{"compound": "LaIn2BiSe4", "space_group": "P2/m, #10", "system": "arsenic replacing selenium (next to 2 Bi, 3 In and 1 La), 1/16 substitution", "method": "r²SCAN", "ΔE_sub [eV]": 1.25}
{"compound": "Mg3ZnAl", "space_group": "C2/m", "system": "(110) surface, 8.4 Å film", "method": "r²SCAN", "surface energy σ [J/m^2]": 0.80}